Calculated properties

formula & space group & system & theory & lowest Γ-point optical phonon frequency from a machine-learned potential (negative if imaginary) [cm-1] & ω_max(Γ) (MLIP, no LO-TO splitting) [cm-1] & lowest cell-doubling zone-boundary phonon frequency (MLIP, imaginary modes shown as negative) [cm-1] & imaginary soft-mode frequency from an ML potential (most negative value, 0 if none) [cm-1] & maximum phonon frequency (machine-learning potential) [cm-1] & MLIP-predicted mean phonon wavenumber [cm-1] \\
\hline
NaCaSb & F-43m & - & PET-MAD, harmonic (on a structure that the potential relaxed and DFT didn't) & 157 & 175 & 60 & 0 & 222 & 136 \\
KCdSb & P4/nmm, no. 129 & element: K & a learned potential, harmonic, on a structure that the potential relaxed and DFT didn't & 47 & 152 & 20 & 0 & 159 & 100 \\